First-principles data

LDA predicts that Cd5ZnSe6 in P1 has a computed largest spacing between adjacent energy levels near the Fermi level of 0.365 eV and a computed electronic gap between occupied and empty levels of 0.365 eV. rMS-RPBEl gives the (0001) face of Rh (rhodium metal) in R-3m, no. 166 (thickness t = 13.1 Å) a DOS near EF (about ±0.2 eV) of 1.617 states/eV per atom. GGA-PBEsol gives Y2PdAg in Fm-3m, no. 225 a DOS near EF (about ±0.4 eV) of 0.720 states/eV per atom, a polycrystalline shear modulus in the Voigt-Reuss-Hill approximation of 30.42 GPa, a Young's modulus (Voigt–Reuss–Hill average) of 81.84 GPa, an elastic stiffness coefficient c11 of 123.9 GPa, an elastic stiffness coefficient c12 of 70.20 GPa and an elastic stiffness coefficient c44 of 33.08 GPa. rVV10 predicts that O at the S position (site 2 of 4) in Hf4S4SeTe3 in P3m1, no. 156 (1 of 12 replaced) has a DOS near EF (about ±0.4 eV) of 0.292 states/eV per atom.